Computed values

O vacancy with added 2 F near the interface of SiO2 on the polar faces of GaN, 0.7 Å from the Ga-face GaN (0001) interface (interface 1) into the amorphous SiO2 by r²SCAN (remark: one site in one model; shallow levels aren't counted) → charge state stable throughout the band gap of GaN 0.00 e
N-vacancy defect near the interface of pseudomorphically strained Al0.25Ga0.75N on GaN(0001), depth 4.2 Å in GaN, interface 1 = Ga-polar (0001) GaN meeting Al0.25Ga0.75N, 4 Ga nearest neighbours by r²SCAN (remark: one site in one model; shallow levels aren't counted) → charge state stable throughout the band gap of GaN 1 e
a Si dangling bond (backed by three N) with added OH near the interface of Si3N4 on the polar faces of GaN, 1.0 Å into the amorphous Si3N4 from interface 2, the N face, (000-1), of GaN against Si3N4 by HSE06 (remark: one site in one model; shallow levels aren't counted; a lower structure may be missing) → charge state stable throughout the band gap of GaN 0.00 e